Tricarbonyl(trimethylenemethane)ruthenium adsorbed on a full inhibitor layer of ethanol (bound by EtOH + OH* → C2H5O* + H2O; 4.5 per nm²) on hydroxylated m-ZrO₂(1̄11), bridging OH coverage 4.5 nm⁻² (surface cell area 1.33 nm²) was studied in transition-state theory on ωB97M-V//r2SCAN+rVV10 (remark: not checked against measurements; with estimated vibrations), where its Arrhenius activation energy of molecular desorption (250 °C) equals 0.56 eV, its log10 of the rate constant of molecular desorption in s⁻¹ (150 °C) equals 11.0 and its log10 of the rate constant of molecular desorption in s⁻¹ (250 °C) equals 12.3.
Within transition-state theory on rev-vdW-DF2//r2SCAN+rVV10, HfCl4 adsorbed on a full inhibitor layer of imidazole (bound by imidazole → C3H3N2* + ½ H2; 6.1 per nm²) on clean W(110) surface (surface cell area 1.48 nm²) (remark: not checked against measurements; with estimated vibrations) is found to have a Arrhenius activation energy of molecular desorption (250 °C) of 0.85 eV, a log10 of the rate constant of molecular desorption in s⁻¹ (150 °C) of 8.2, a log10 of the rate constant of molecular desorption in s⁻¹ (250 °C) of 10.1 and a log10 of the rate constant of molecular desorption in s⁻¹ (350 °C) of 11.4.
Within r2SCAN+rVV10, the reaction Ru(tmm)(CO)3 → Ru(tmm)(CO)2* + CO (Ru(tmm)(CO)3 = tricarbonyl(trimethylenemethane)ruthenium) on Si0.5Ge0.5(100), with OH on each dimer's Si and H on its Ge, on alternate sides of the row (1.22 nm² cell) (remark: one random arrangement of the alloy) is found to have a Ru-O distance at the transition state (a bond that the reaction forms) of 2.63 Å, a Ru-C distance at the transition state (a bond that the reaction breaks) of 2.62 Å and a lower bound on the transition state's imaginary frequency of 126 cm-1.
Within transition-state theory on r2SCAN+rVV10, H2 adsorbed on Mo(C₆H₆)₂-treated amorphous TiO₂ (4.1 OH/nm², Mo(C₆H₆) adsorbed, C₆H₆ released) (surface cell area 1.46 nm²) (remark: not checked against measurements; one patch of a glass that a learned potential made; the precursor's own reaction is doubtful) is found to have a Arrhenius activation energy of molecular desorption (250 °C) of 0.39 eV, a log10 of the prefactor of molecular desorption in s⁻¹ (250 °C) of 15.5, a log10 of the rate constant of molecular desorption in s⁻¹ (150 °C) of 10.8, a log10 of the rate constant of molecular desorption in s⁻¹ (250 °C) of 11.7, a log10 of the rate constant of molecular desorption in s⁻¹ (350 °C) of 12.3 and a log10 of the rate constant of molecular desorption in s⁻¹ (450 °C) of 12.8.
The reaction Ru(tmm)(CO)3 → Ru(tmm)(CO)2* + CO (Ru(tmm)(CO)3 = tricarbonyl(trimethylenemethane)ruthenium) at a full inhibitor layer of (dimethylamino)trimethylsilane (bound by SiMe3(NMe2) → SiC3H9* + C2H6N*; 0.8 per nm²) on clean amorphous HfO₂ (1.19 nm² supercell, gas pressure 10 Pa) was studied in transition-state theory on ωB97M-V//r2SCAN+rVV10 (remark: not checked against measurements; one patch of a glass that a learned potential made; with estimated vibrations), where its Arrhenius activation energy of the reaction from the adsorbed state (250 °C) equals 1.63 eV, its log10 of the rate constant of the reaction from the adsorbed state in s⁻¹ (250 °C) equals -2.6, its log10 of the reverse rate constant in s⁻¹ (250 °C) equals 6.6 and its log10 of the reaction probability per collision (250 °C) equals -10.8.
Within transition-state theory on optB88-vdW//r2SCAN+rVV10, the reaction Hf(NMe2)4 → C8H23HfN4* + H* (by C-H scission, on the surface's metal atoms; Hf(NMe2)4 = tetrakis(dimethylamido)hafnium) at a full inhibitor layer of bis(dimethylamino)dimethylsilane (bound by SiMe2(NMe2)2 → SiC4H12N* + C2H6N*; 1.3 per nm²), less one molecule per cell, on pristine cubic TaN(100), distorted (1.54 nm² supercell, gas pressure 10 Pa) (remark: not checked against measurements; its electronic state is in doubt; the ideal slab's distortion is peculiar to this cell; with estimated vibrations) is found to have a log10 of the net rate per site in s⁻¹, ignoring competing reactions (150 °C) of 4.1, a log10 of the net rate per site in s⁻¹, ignoring competing reactions (250 °C) of 4.1 and a log10 of the net rate per site in s⁻¹, ignoring competing reactions (350 °C) of 4.0.
Methoxo(methyl)bis(methylcyclopentadienyl)hafnium adsorbed on TiN(111), with a full layer of O in the places of the next N, and H on one O in three (1.62 nm² cell, gas at 10 Pa) was studied in transition-state theory on optB88-vdW//r2SCAN+rVV10 (remark: not checked against measurements), where its log10 of the equilibrium fractional coverage by the intact molecule, ignoring reactions (250 °C) equals -3.3.
The reaction O-H* + Mo(PhEt)2 → O-Mo(PhEt)(PhEt·H)* (Mo(PhEt)2 = bis(ethylbenzene)molybdenum) on Mo native oxide, modeled as a-MoO₃ with 4.1 OH/nm² (1.46 nm² supercell, gas pressure 10 Pa) was studied in transition-state theory on HSE06-D3(BJ)//r2SCAN+rVV10 (remark: r2SCAN+rVV10 missed its lab check on sticking probabilities; a higher saddle may lie on the way; a lower path may exist; one patch of a glass that a learned potential made; other bonds change too; with estimated vibrations), where its log10 of the rate constant of the reaction from the adsorbed state in s⁻¹ (250 °C) equals -2.6.
The reaction Si2H6 → SiH3* + SiH3* on bare Ge(100) slab with buckled Ge–Ge dimers in p(2×2) periodicity (1.28 nm² supercell, gas pressure 10 Pa) was studied in transition-state theory on HSE06-D3(BJ)//r2SCAN+rVV10 (remark: r2SCAN+rVV10 missed its lab check on sticking probabilities; a higher saddle may lie on the way; a lower path may exist; an unconfirmed saddle; the product may have a lower form; with estimated vibrations), where its log10 of the net rate per site in s⁻¹, ignoring competing reactions (150 °C) equals -2.2, its log10 of the net rate per site in s⁻¹, ignoring competing reactions (250 °C) equals -1.8, its log10 of the net rate per site in s⁻¹, ignoring competing reactions (350 °C) equals -1.5 and its log10 of the net rate per site in s⁻¹, ignoring competing reactions (450 °C) equals -1.2.
Tetrakis(dimethylamido)hafnium adsorbed on a full inhibitor layer of aniline (bound by aniline → C6H6N* + ½ H2; 3.7 per nm²) on clean Cu(110) surface (surface cell area 1.08 nm²) was studied in transition-state theory on rev-vdW-DF2//r2SCAN+rVV10 (remark: not checked against measurements; with estimated vibrations), where its log10 of the rate constant of molecular desorption in s⁻¹ (150 °C) equals 12.6.
Within transition-state theory on r2SCAN+rVV10, the reaction HfCl4 → HfCl3* + Cl* at a full inhibitor layer of (dimethylamino)trimethylsilane (bound by SiMe3(NMe2) → SiC5H14N* + ½ H2; 2.0 per nm²), less one molecule per cell, on clean Rh(111) surface (0.99 nm² supercell, gas pressure 10 Pa) (remark: not checked against measurements; r2SCAN+rVV10's magnetism here may be an artefact; with estimated vibrations) is found to have a Arrhenius activation energy of the reaction from the adsorbed state (250 °C) of 0.31 eV, a log10 of the prefactor of the reaction from the adsorbed state in s⁻¹ (250 °C) of 13.1, a log10 of the rate constant of the reaction from the adsorbed state in s⁻¹ (250 °C) of 10.1, a log10 of the reverse rate constant in s⁻¹ (250 °C) of 6.7 and a log10 of the forward rate per site in s⁻¹, ignoring the reverse reaction (250 °C) of 4.1.
Bis(cyclopentadienyl)ruthenium adsorbed on dried amorphous SiO2, with strained, exposed Si and 1.4 free OH per nm² (1.45 nm² cell) was studied in transition-state theory on optB88-vdW//r2SCAN+rVV10 (remark: not checked against measurements; one patch of a glass that a learned potential made; the slab has a lower form), where its Arrhenius activation energy of molecular desorption (250 °C) equals 0.82 eV, its log10 of the rate constant of molecular desorption in s⁻¹ (150 °C) equals 6.6, its log10 of the rate constant of molecular desorption in s⁻¹ (250 °C) equals 8.4, its log10 of the rate constant of molecular desorption in s⁻¹ (350 °C) equals 9.7 and its log10 of the rate constant of molecular desorption in s⁻¹ (450 °C) equals 10.6.